Computed values

BLYP+D3(BJ) gives alpha-GaAgO2 (uniaxial strain ε = +1.5% along [1-100]) an energy difference ΔE with respect to the unstrained lattice of 1.588 meV atom⁻¹ and a uniaxial normal stress (compression negative) of 2.666 GPa. MS-PBEl gives ordered Cd0.5Mg0.5S0.5Se0.5 (space group R3m) (biaxially strained by +1.5% in the (0001) plane) an energy difference ΔE with respect to the unstrained lattice of 3.047 meV atom⁻¹ and a mean in-plane stress σ∥ (positive = tensile) of 1.329 GPa. optB88-vdW gives 1T-SnSe2 ([11-20]–[0001] shear strain: +1.12%) an energy difference ΔE with respect to the unstrained lattice of 0.082 meV atom⁻¹ and a shearing stress of 0.093 GPa. DFT (PBEsol) gives Tl2SiSe3 (space group P-1) (ε_biax = -2.4% in the (001) plane, all other strains zero) an energy difference ΔE with respect to the unstrained lattice of 5.226 meV atom⁻¹ and a mean in-plane stress σ∥ (positive = tensile) of -1.369 GPa. WC predicts that ZrGeO4 (space group Cmmm) (biaxially strained by -3% in the (001) plane) has an energy difference ΔE with respect to the unstrained lattice of 25.60 meV atom⁻¹ and a mean in-plane stress σ∥ (positive = tensile) of -12.46 GPa. DFT (PBEsol) gives Tl3Sr2BaS3Cl3 (space group Cm) (biaxially strained by +2% in the (001) plane) an energy difference ΔE with respect to the unstrained lattice of 3.617 meV atom⁻¹ and a mean in-plane stress σ∥ (positive = tensile) of 0.928 GPa. GFN1-xTB (tight binding) gives ordered Sn0.25Si0.25Ge0.5 (space group P-4m2) (biaxially strained by -1.5% in the (001) plane) an energy difference ΔE with respect to the unstrained lattice of 2.866 meV atom⁻¹ and a mean in-plane stress σ∥ (positive = tensile) of -1.187 GPa. DFT (r2SCAN) predicts that ordered Mg0.5Zn0.5Se0.25Te0.75 (space group P-4m2) ([100]–[001] shear strain: +1.5%) has an energy difference ΔE with respect to the unstrained lattice of 0.467 meV atom⁻¹ and a shearing stress of 0.338 GPa. r2SCAN+SOC gives BiSbGeO5 (space group Cm) (+2.4% [001] uniaxial strain, lateral dimensions fixed) an energy difference ΔE with respect to the unstrained lattice of 3.229 meV atom⁻¹ and a uniaxial normal stress (compression negative) of 2.900 GPa. PET-OMat-S (machine-learned potential) gives ZrAl3-type Pd3In (space group I4/mmm) (-1% uniaxial strain along [001]) an energy difference ΔE with respect to the unstrained lattice of 0.284 meV atom⁻¹ and a uniaxial normal stress (compression negative) of -0.642 GPa. MACE-MPA-0 (machine-learned potential) predicts that Zn2MgS3 (space group I-4m2) ([001]–[110] shear strain: +0.75%) has an energy difference ΔE with respect to the unstrained lattice of 0.134 meV atom⁻¹ and a shearing stress of 0.268 GPa. mBEEF predicts that rhombohedral NbKO3 ([11-20]–[1-100] shear strain: +1.5%) has an energy difference ΔE with respect to the unstrained lattice of 0.592 meV atom⁻¹ and a shearing stress of 0.935 GPa. DFT (PBEsol) gives AgIn2PSe2 (space group I-4m2) (+1% biaxial strain in the (001) plane) an energy difference ΔE with respect to the unstrained lattice of 0.922 meV atom⁻¹ and a mean in-plane stress σ∥ (positive = tensile) of 0.550 GPa. PET-OMAD-S+D3(BJ) (machine-learned potential) gives α-PbO2 (space group Pbcn) (uniaxial strain ε = +0.5% along [100]) an energy difference ΔE with respect to the unstrained lattice of 0.092 meV atom⁻¹ and a uniaxial normal stress (compression negative) of 0.445 GPa. DFT-LDA gives SnHf2Se6 (space group P-3m1) (biaxially strained by +1% in the (0001) plane) an energy difference ΔE with respect to the unstrained lattice of 2.101 meV atom⁻¹ and a mean in-plane stress σ∥ (positive = tensile) of 1.394 GPa. r2SCAN+D3(BJ) gives Mo2WS2Se4 (space group Cm) (+2.4% [010] uniaxial strain, lateral dimensions fixed) an energy difference ΔE with respect to the unstrained lattice of 6.871 meV atom⁻¹ and a uniaxial normal stress (compression negative) of 4.529 GPa.